First-principles data

Formula, Symmetry, System, Functional, Remark, Magnetic moment [μ_B/atom]
InNiO3, R3c, -, SCAN, -, 0.20
monoclinic CoGeO₃, -, "(001) slab, 9.9 Å film", GAM, -, 0.60
Zr₃CoAl₃Sn₂, "P6̄2m, hexagonal", "(101̄0) slab, 18.1 Å film", r2SCAN+rVV10, -, 0.11
UFe₂CSi, "Cmcm, orthorhombic", "(100) slab, 7.3 Å film", DFT (LDA), -, 0.21
Hf₃Sc₃Mn₂Ru₄, "I4/mmm, tetragonal", -, DFT-PBEsol, -, 0.29
Fe₂MnGeN, "I4/mcm, tetragonal", -, DFT-PBEsol, not the ground state; doubtful, 0.22
Ti₃FeIr₂, "P4/mmm, tetragonal", "(110) slab, 4.1 Å film", DFT-r2SCAN, -, 0.30
Fe₄Ir, "I4/m, tetragonal", "(110) slab, 4.6 Å film", DFT-r2SCAN, -, 2.62
Rb₂LiDyBr₆, "P4/mmm, tetragonal", -, DFT-HSE06, -, 0.50
hexagonal perovskite CsVCl₃, -, "(112̄0) slab, 14.4 Å film", DFT-r2SCAN, not the ground state, 0.60
MgFe6Ge4, -, "(0001) film, about 13 Å thick (on the ordered crystal's own axes), with Pb for the outermost Ge", MS-B86bl, -, 1.13
Co₄Ni, "Immm, orthorhombic", "(001) slab, 18.3 Å film", GAM, -, 1.57
Ce2Cu2O2TeS, Imma, -, SOGGA, -, 0.25
NpI₃, "Cmcm, orthorhombic", "sheet, 3 layers", rVV10, -, 1.00
CoPd6Sb, P4/mmm, -, SOGGA11, -, 0.39
CoSeBr, Pmmn, "sheet, 1 layer", DFT-r2SCAN, -, 0.03